First-principles data

unpassivated CoO(100) surface, reaction CoCl2(PMe3)* + 2 H* (on O) → Co vacancy holding 2 H + CoCl2(PMe3)(g) at a top Co atom (originally bonded to 5 O), 1.42 nm² slab cell | HSE06-D3(BJ)//r2SCAN+rVV10 (remark: not checked against measurements; a structure isn't fully relaxed; another spin state is close in energy; includes a rearrangement of the surface) | E_des of the etch product 3.14 eV
β-ZrF4(100), reaction Zr(CH3COO)2* + 2 F* → Zr vacancy + ZrF2(CH3COO)2(g) at a top Zr atom (originally bonded to 6 F), 1.54 nm² cell | RPBE//r2SCAN+rVV10 (remark: not checked against measurements) | E_des of the etch product 0.61 eV